Relaxed structures from a DFT study of S on Sb's site at the Sb core of the 90° Shockley partial in GaSb (F-43m)

They can include metastable forms and reference structures, such as a clean host or a free molecule. Learned potentials proposed many of the starting structures, and made any amorphous part.

The defect in the dipole's cell (Ga288SSb287, charge -1), relaxed in r2SCAN:
576
Lattice="21.2393 -21.3152 0.0118 23.7565 21.3152 -0.032 0 0 17.3492" pbc="T T T"
Sb 22.121 -18.211 0.031
Ga 24.595 -17.314 0.022
Sb 24.487 -14.657 0.013
Sb 16.973 -14.646 0.026
Ga 19.481 -13.754 0.024
Ga 26.953 -13.724 0.002
Sb 11.883 -11.11 0.028
Sb 19.442 -11.091 0.015
Ga 21.951 -10.207 0.007
Sb 21.981 -7.546 0.004
Ga 24.488 -6.655 -0.005
Ga 31.895 -6.726 -0.005
Ga 9.304 -6.627 0.024
Ga 16.981 -6.647 0.002
Sb 9.213 -3.961 0.026
Ga 4.148 -3.108 0.029
Ga 19.654 -3.105 -0.004
Sb 20.014 -0.457 -0.004
Sb 41.278 -0.464 0.045
Sb 38.359 3.049 0.03
Sb 22.856 3.106 -0.01
Sb 15.519 3.238 -0.004
Ga 33.08 3.883 0.05
Ga 25.383 4.007 -0.013
Ga 40.847 4.008 0.015
Ga 17.995 4.066 -0.005
Sb 33.106 6.579 0.015
Sb 18.063 6.7 -0.002
Sb 25.502 6.664 -0.008
Ga 28.027 7.538 -0.004
Ga 35.635 7.506 0.008
Ga 20.549 7.575 -0.009
Sb 20.57 10.222 0
Sb 28.065 10.203 -0.001
Ga 15.599 11.077 0.014
Ga 23.059 11.113 -0.007
Ga 30.585 11.083 0.014
Sb 23.018 13.768 -0.002
Sb 30.557 13.755 0.002
Ga 18.028 14.635 0.014
Ga 25.512 14.654 -0.004
Sb 25.408 17.311 -0.003
Ga 20.379 18.199 0.015
Sb 39.165 -4.035 0.053
Ga 34.361 -3.113 0.093
S 34.212 -0.749 0.103
Sb 3.777 -0.451 0.112
Ga 1.234 0.445 0.056
Ga 8.603 0.427 0.085
Sb 15.565 13.718 0.052
Ga 38.73 0.385 0.176
Ga 14.949 0.679 0.34
Ga 12.661 0.665 1.341
Sb 13.227 -3.864 2.006
Sb 11.88 3.158 2.023
Sb 30.63 -11.089 2.135
Ga 33.13 -10.267 2.149
Sb 33.113 -7.64 2.146
Ga 28.202 -6.677 2.149
Ga 13.173 -6.554 2.099
Sb 28.294 -4.025 2.145
Ga 15.857 -3.045 2.141
Sb 31.172 -0.534 2.077
Sb 23.737 -0.442 2.144
Ga 26.295 0.453 2.079
Sb 26.642 3.101 2.141
Ga 29.218 3.95 2.144
Ga 7.033 4.055 2.126
Ga 14.29 4.154 2.129
Ga 9.419 7.598 2.093
Sb 18.39 -18.199 2.207
Ga 20.876 -17.299 2.201
Sb 20.754 -14.645 2.188
Sb 28.193 -14.62 2.153
Ga 15.664 -13.798 2.196
Ga 23.245 -13.759 2.179
Sb 15.654 -11.109 2.179
Sb 23.199 -11.103 2.172
Ga 10.624 -10.174 2.199
Ga 18.177 -10.207 2.186
Ga 25.688 -10.206 2.168
Sb 25.709 -7.555 2.163
Sb 10.635 -7.474 2.187
Sb 18.211 -7.534 2.188
Ga 20.739 -6.655 2.176
Ga 35.551 -6.676 2.21
Sb 5.457 -3.974 2.206
Sb 20.865 -3.991 2.179
Ga 30.79 -3.175 2.15
Ga 23.393 -3.091 2.158
Ga 7.963 -3.025 2.239
Ga 37.987 -3.027 2.217
Sb 16.413 -0.429 2.24
Ga 18.904 0.452 2.195
Ga 42.521 0.46 2.177
Sb 34.371 2.919 2.197
Sb 4.598 3.099 2.181
Sb 19.148 3.109 2.165
Ga 36.995 3.852 2.19
Ga 21.645 4.007 2.161
Sb 29.302 6.627 2.154
Sb 36.896 6.56 2.174
Sb 21.761 6.663 2.16
Sb 14.352 6.764 2.161
Ga 31.852 7.478 2.198
Ga 16.843 7.581 2.166
Ga 24.262 7.563 2.16
Sb 16.846 10.216 2.176
Sb 24.303 10.222 2.164
Sb 31.873 10.179 2.179
Ga 19.325 11.105 2.167
Ga 26.81 11.112 2.165
Sb 19.282 13.751 2.173
Sb 26.786 13.775 2.168
Ga 21.759 14.646 2.168
Ga 29.296 14.675 2.173
Sb 21.648 17.295 2.17
Ga 24.118 18.194 2.163
Sb 23.784 20.852 2.177
Sb 35.549 -4.024 2.269
Sb 37.317 -0.471 2.251
Ga 33.752 0.291 2.268
Ga 5.087 0.454 2.264
Sb 7.678 -0.36 2.423
Sb 12.668 -0.379 3.873
Ga 12.079 -2.976 4.229
Ga 29.941 0.41 4.205
Ga 38.81 0.413 4.208
Ga 10.675 4.111 4.223
Sb 10.658 6.74 4.246
Sb 24.483 -14.657 4.349
Ga 26.961 -13.767 4.337
Sb 19.452 -11.096 4.348
Sb 26.908 -11.12 4.332
Ga 14.393 -10.166 4.337
Ga 21.958 -10.211 4.341
Ga 29.39 -10.248 4.311
Sb 21.989 -7.553 4.337
Sb 29.383 -7.616 4.317
Sb 14.409 -7.47 4.308
Ga 31.881 -6.836 4.316
Ga 24.491 -6.654 4.329
Sb 31.896 -4.224 4.301
Sb 24.61 -3.998 4.322
Sb 39.202 -4.035 4.347
Ga 19.618 -3.081 4.343
Ga 27.116 -3.107 4.31
Sb 27.429 -0.459 4.275
Sb 41.341 -0.454 4.344
Ga 22.539 0.457 4.347
Sb 30.456 3.032 4.327
Sb 15.437 3.104 4.272
Sb 22.87 3.109 4.325
Sb 8.208 3.227 4.329
Ga 17.922 3.994 4.327
Ga 25.399 4.005 4.311
Ga 40.85 4.012 4.335
Sb 18.033 6.65 4.33
Sb 25.517 6.669 4.32
Ga 20.522 7.543 4.327
Ga 35.634 7.491 4.343
Ga 13.13 7.612 4.327
Ga 28.043 7.553 4.316
Sb 13.119 10.235 4.328
Sb 20.555 10.196 4.329
Sb 28.09 10.227 4.326
Ga 15.604 11.096 4.335
Ga 23.044 11.097 4.333
Ga 30.615 11.131 4.335
Sb 15.574 13.734 4.344
Sb 23.007 13.752 4.336
Sb 30.622 13.822 4.333
Ga 18.042 14.637 4.339
Ga 25.499 14.641 4.334
Sb 25.385 17.296 4.335
Ga 20.41 18.203 4.342
Sb 22.13 -18.206 4.369
Ga 24.605 -17.308 4.363
Sb 16.985 -14.646 4.358
Ga 19.491 -13.756 4.355
Sb 11.882 -11.12 4.361
Ga 16.955 -6.608 4.355
Ga 9.388 -6.505 4.364
Sb 17.044 -3.935 4.362
Sb 9.413 -3.794 4.367
Ga 4.115 -3.121 4.364
Sb 3.761 -0.461 4.367
Sb 19.988 -0.434 4.416
Ga 15.154 0.431 4.388
Ga 1.25 0.454 4.355
Sb 38.36 3.064 4.358
Ga 33.105 3.784 4.398
Sb 33.117 6.515 4.371
Ga 34.308 -3.264 4.486
Ga 8.79 0.659 4.698
Sb 33.907 -0.668 4.914
Ga 11.073 0.651 5.699
Sb 31.254 -0.657 6.226
Ga 30.768 -3.243 6.445
Sb 11.822 3.142 6.37
Ga 9.429 7.577 6.436
Sb 18.373 -18.202 6.544
Ga 20.865 -17.306 6.54
Sb 20.748 -14.649 6.529
Sb 28.19 -14.614 6.522
Ga 23.242 -13.765 6.521
Ga 15.709 -13.747 6.522
Sb 15.676 -11.075 6.503
Sb 23.194 -11.107 6.513
Sb 30.633 -11.101 6.478
Ga 10.624 -10.179 6.527
Ga 18.197 -10.197 6.513
Ga 25.684 -10.214 6.498
Ga 33.118 -10.241 6.509
Sb 25.703 -7.563 6.498
Sb 33.114 -7.616 6.511
Sb 10.633 -7.48 6.529
Sb 18.229 -7.534 6.505
Ga 20.752 -6.655 6.503
Ga 28.197 -6.698 6.487
Ga 13.167 -6.557 6.497
Sb 28.275 -4.053 6.481
Sb 5.429 -4.011 6.523
Sb 20.877 -3.996 6.495
Sb 13.215 -3.864 6.485
Ga 7.922 -3.054 6.516
Ga 23.404 -3.096 6.49
Ga 37.982 -3.141 6.515
Sb 37.769 -0.474 6.46
Sb 23.762 -0.449 6.496
Ga 26.276 0.472 6.456
Ga 42.557 0.464 6.5
Sb 4.596 3.111 6.523
Sb 19.123 3.101 6.5
Sb 26.63 3.116 6.483
Ga 14.306 4.011 6.457
Ga 21.636 3.994 6.489
Ga 29.189 3.989 6.467
Ga 37.064 3.976 6.529
Ga 7.042 4.065 6.526
Sb 36.958 6.646 6.512
Sb 14.331 6.661 6.474
Sb 21.755 6.656 6.495
Sb 29.289 6.654 6.489
Ga 24.261 7.547 6.49
Ga 31.838 7.499 6.507
Ga 16.811 7.553 6.492
Sb 16.83 10.199 6.501
Sb 24.298 10.207 6.498
Sb 31.869 10.192 6.502
Ga 19.318 11.08 6.496
Ga 26.806 11.091 6.496
Sb 19.285 13.725 6.494
Sb 26.774 13.753 6.5
Ga 21.758 14.644 6.506
Ga 29.281 14.643 6.498
Sb 21.659 17.298 6.509
Ga 24.13 18.202 6.511
Sb 23.844 20.868 6.519
Ga 35.6 -6.776 6.554
Sb 35.58 -4.151 6.6
Ga 15.808 -3.004 6.554
Sb 7.336 -0.437 6.622
Ga 4.855 0.447 6.577
Ga 18.674 0.458 6.576
Sb 34.545 3.03 6.609
Sb 16.072 -0.343 6.736
Ga 35.312 0.462 6.862
Sb 11.071 -0.413 8.209
Ga 30.14 0.438 8.483
Ga 29.411 -10.207 8.645
Sb 14.444 -7.518 8.644
Ga 27.125 -3.095 8.643
Ga 11.709 -3.007 8.557
Sb 27.551 -0.455 8.567
Ga 38.907 0.423 8.635
Ga 22.53 0.461 8.641
Sb 30.482 3.08 8.613
Ga 10.687 4.087 8.558
Sb 10.649 6.714 8.603
Ga 13.132 7.56 8.64
Sb 13.125 10.186 8.644
Sb 22.124 -18.209 8.713
Ga 24.598 -17.311 8.701
Sb 24.491 -14.653 8.69
Sb 16.977 -14.64 8.699
Ga 19.486 -13.751 8.698
Ga 26.956 -13.719 8.678
Sb 11.883 -11.105 8.701
Sb 19.445 -11.088 8.689
Sb 26.92 -11.077 8.671
Ga 14.406 -10.197 8.675
Ga 21.954 -10.205 8.681
Sb 29.427 -7.563 8.656
Sb 21.983 -7.544 8.678
Ga 24.491 -6.653 8.668
Ga 31.919 -6.701 8.672
Ga 9.303 -6.628 8.698
Ga 16.981 -6.645 8.676
Sb 31.968 -4.053 8.66
Sb 39.206 -4.09 8.666
Sb 9.211 -3.962 8.702
Sb 17.103 -3.983 8.667
Sb 24.613 -3.992 8.662
Ga 4.149 -3.111 8.71
Ga 19.653 -3.103 8.668
Sb 20.014 -0.454 8.666
Sb 41.398 -0.465 8.681
Sb 8.271 3.105 8.664
Sb 22.858 3.11 8.661
Sb 38.357 3.056 8.702
Sb 15.518 3.239 8.669
Ga 33.087 3.896 8.709
Ga 25.387 4.007 8.653
Ga 40.851 4.014 8.69
Ga 17.992 4.074 8.666
Sb 33.106 6.588 8.682
Sb 18.059 6.71 8.666
Sb 25.503 6.665 8.663
Ga 28.03 7.537 8.664
Ga 35.636 7.513 8.674
Ga 20.547 7.577 8.665
Sb 20.566 10.223 8.671
Sb 28.065 10.202 8.67
Ga 15.608 11.056 8.683
Ga 23.057 11.11 8.668
Ga 30.589 11.072 8.68
Sb 15.582 13.688 8.716
Sb 30.558 13.748 8.673
Sb 23.017 13.764 8.675
Ga 18.052 14.588 8.665
Ga 25.512 14.651 8.673
Sb 25.409 17.308 8.678
Ga 20.405 18.184 8.679
Ga 34.468 -3.261 8.813
Sb 3.786 -0.453 8.805
Ga 1.251 0.448 8.76
Ga 8.598 0.425 8.763
Ga 14.949 0.679 9.014
Sb 35.001 -0.687 9.299
Ga 12.661 0.664 10.015
Sb 13.228 -3.863 10.681
Sb 37.59 -0.649 10.664
Sb 31.081 -0.499 10.743
Ga 26.28 0.458 10.744
Sb 11.881 3.156 10.698
Sb 28.19 -14.625 10.829
Sb 23.199 -11.103 10.846
Sb 30.625 -11.101 10.81
Ga 33.124 -10.288 10.821
Ga 25.688 -10.204 10.842
Sb 33.11 -7.664 10.822
Sb 25.711 -7.552 10.835
Ga 20.737 -6.656 10.848
Ga 28.205 -6.673 10.821
Ga 13.173 -6.553 10.774
Sb 20.862 -3.992 10.85
Sb 28.299 -4.017 10.815
Ga 30.795 -3.159 10.83
Ga 23.39 -3.091 10.826
Ga 15.857 -3.044 10.816
Sb 23.727 -0.441 10.811
Sb 19.148 3.114 10.837
Sb 26.64 3.104 10.812
Ga 21.646 4.009 10.834
Ga 29.215 3.956 10.814
Ga 7.033 4.051 10.802
Ga 14.29 4.152 10.803
Sb 29.3 6.631 10.827
Sb 36.886 6.559 10.842
Sb 21.76 6.667 10.836
Sb 14.353 6.761 10.835
Ga 9.417 7.588 10.767
Ga 16.844 7.578 10.843
Ga 24.263 7.561 10.834
Sb 24.301 10.22 10.84
Ga 19.326 11.099 10.845
Ga 26.81 11.108 10.84
Sb 26.785 13.772 10.845
Ga 21.758 14.64 10.847
Ga 29.296 14.669 10.847
Sb 21.647 17.291 10.85
Ga 24.117 18.192 10.845
Sb 18.386 -18.199 10.884
Ga 20.876 -17.299 10.88
Sb 20.751 -14.646 10.864
Ga 15.658 -13.801 10.867
Ga 23.244 -13.759 10.855
Sb 15.651 -11.111 10.854
Ga 10.625 -10.173 10.874
Ga 18.174 -10.21 10.86
Sb 10.635 -7.474 10.861
Sb 18.209 -7.536 10.862
Ga 35.586 -6.821 10.925
Sb 5.457 -3.979 10.885
Ga 38.002 -3.26 10.854
Ga 7.963 -3.027 10.917
Sb 16.416 -0.428 10.914
Ga 18.907 0.456 10.867
Ga 42.497 0.462 10.879
Sb 34.288 3.004 10.939
Sb 4.598 3.096 10.859
Ga 36.94 3.848 10.855
Ga 31.851 7.479 10.873
Sb 16.847 10.211 10.857
Sb 31.873 10.179 10.854
Sb 19.281 13.743 10.853
Sb 23.767 20.85 10.873
Sb 35.563 -4.198 10.995
Ga 5.087 0.452 10.954
Sb 7.678 -0.362 11.105
Ga 33.533 0.44 11.171
Sb 12.673 -0.379 12.547
Ga 12.081 -2.975 12.904
Ga 29.869 0.434 12.884
Sb 15.439 3.105 12.948
Ga 10.675 4.107 12.897
Sb 10.657 6.736 12.921
Sb 22.129 -18.21 13.046
Ga 24.604 -17.31 13.039
Sb 16.965 -14.663 13.033
Sb 24.48 -14.661 13.024
Ga 19.477 -13.769 13.03
Ga 26.957 -13.771 13.012
Sb 11.881 -11.12 13.037
Sb 19.443 -11.107 13.022
Sb 26.903 -11.125 13.006
Ga 29.384 -10.256 12.985
Ga 14.392 -10.167 13.013
Ga 21.951 -10.219 13.015
Sb 21.983 -7.559 13.009
Sb 29.372 -7.625 12.989
Sb 14.409 -7.471 12.983
Ga 31.87 -6.854 12.986
Ga 24.484 -6.659 13
Ga 16.955 -6.609 13.029
Ga 9.389 -6.507 13.039
Sb 31.871 -4.242 12.975
Sb 24.599 -4.002 12.991
Sb 17.045 -3.935 13.036
Sb 9.415 -3.795 13.042
Ga 4.112 -3.123 13.042
Ga 19.619 -3.081 13.016
Ga 27.102 -3.109 12.976
Sb 27.378 -0.456 12.956
Sb 41.191 -0.466 12.985
Ga 38.598 0.432 13.001
Ga 22.542 0.457 13.023
Sb 30.434 3.048 13.014
Sb 22.87 3.108 12.998
Sb 38.307 3.083 13.024
Sb 8.21 3.224 13.004
Ga 17.924 3.994 13.003
Ga 25.399 4.003 12.987
Ga 40.834 3.991 13.01
Sb 18.033 6.649 13.009
Sb 25.517 6.668 12.995
Ga 20.522 7.546 13.006
Ga 35.629 7.491 13.022
Ga 13.129 7.603 13.003
Ga 28.044 7.551 12.995
Sb 13.117 10.224 13.003
Sb 20.552 10.201 13.014
Sb 28.09 10.225 13.002
Ga 15.611 11.058 13.037
Ga 23.042 11.096 13.011
Ga 30.615 11.13 13.011
Sb 23.003 13.753 13.018
Sb 30.623 13.821 13.009
Ga 18.042 14.611 13.032
Ga 25.496 14.639 13.012
Sb 25.38 17.296 13.016
Ga 20.396 18.201 13.016
Sb 39.199 -4.06 13.06
Ga 34.283 -3.296 13.136
Sb 3.745 -0.463 13.052
Sb 19.99 -0.433 13.09
Ga 1.226 0.448 13.051
Ga 15.158 0.432 13.063
Ga 33.064 3.849 13.139
Sb 33.098 6.557 13.078
Sb 15.584 13.686 13.08
Ga 8.797 0.658 13.374
Sb 33.784 -0.707 13.583
Ga 11.079 0.651 14.374
Sb 31.164 -0.679 14.89
Sb 11.824 3.142 15.046
Ga 30.728 -3.276 15.12
Ga 14.307 4.01 15.133
Ga 9.428 7.575 15.11
Sb 18.358 -18.21 15.217
Ga 20.856 -17.316 15.21
Sb 20.737 -14.658 15.203
Sb 28.189 -14.615 15.195
Ga 15.692 -13.765 15.201
Ga 23.232 -13.773 15.195
Sb 15.668 -11.089 15.177
Sb 23.186 -11.115 15.188
Sb 30.629 -11.104 15.152
Ga 10.625 -10.178 15.205
Ga 18.189 -10.206 15.188
Ga 25.675 -10.223 15.172
Ga 33.116 -10.249 15.181
Sb 25.689 -7.573 15.171
Sb 33.099 -7.625 15.184
Sb 10.635 -7.48 15.204
Sb 18.225 -7.541 15.179
Ga 20.749 -6.659 15.177
Ga 28.18 -6.71 15.158
Ga 13.169 -6.557 15.173
Sb 28.238 -4.066 15.151
Sb 5.431 -4.011 15.196
Sb 20.874 -4 15.17
Sb 13.217 -3.864 15.16
Ga 37.955 -3.156 15.221
Ga 7.925 -3.054 15.19
Ga 23.402 -3.1 15.166
Ga 15.811 -3.003 15.229
Sb 23.754 -0.452 15.18
Ga 4.861 0.447 15.247
Ga 42.423 0.442 15.187
Ga 26.266 0.471 15.156
Sb 4.599 3.11 15.196
Sb 19.125 3.099 15.176
Sb 26.621 3.115 15.167
Ga 37.018 3.944 15.232
Ga 21.637 3.992 15.165
Ga 29.177 3.989 15.16
Ga 7.044 4.064 15.2
Sb 36.938 6.622 15.19
Sb 14.331 6.66 15.152
Sb 21.756 6.654 15.171
Sb 29.286 6.655 15.174
Ga 16.815 7.541 15.178
Ga 24.261 7.546 15.166
Ga 31.826 7.524 15.208
Sb 16.836 10.185 15.201
Sb 24.299 10.206 15.173
Sb 31.864 10.209 15.19
Ga 19.315 11.088 15.184
Ga 26.807 11.09 15.172
Sb 19.276 13.739 15.2
Sb 26.775 13.752 15.175
Ga 29.282 14.644 15.172
Ga 21.749 14.653 15.185
Sb 21.64 17.31 15.193
Ga 24.115 18.207 15.185
Sb 23.759 20.865 15.186
Ga 35.57 -6.75 15.251
Sb 35.534 -4.109 15.289
Sb 37.636 -0.506 15.276
Sb 7.34 -0.438 15.295
Ga 18.678 0.456 15.252
Sb 34.507 2.964 15.317
Sb 16.074 -0.343 15.412
Ga 35.139 0.334 15.583
Sb 11.074 -0.413 16.882
Ga 11.711 -3.007 17.231
Ga 30.169 0.414 17.19
Ga 10.688 4.09 17.233
Sb 26.913 -11.084 17.345
Ga 29.403 -10.215 17.319
Sb 29.406 -7.575 17.328
Sb 14.444 -7.521 17.319
Sb 31.925 -4.089 17.322
Sb 17.104 -3.985 17.343
Sb 24.608 -3.994 17.34
Ga 27.12 -3.097 17.326
Sb 27.565 -0.46 17.255
Ga 22.529 0.458 17.326
Sb 8.272 3.107 17.338
Sb 30.478 3.065 17.297
Sb 10.649 6.717 17.278
Ga 13.132 7.565 17.316
Sb 13.122 10.192 17.322
Ga 14.405 -10.2 17.35
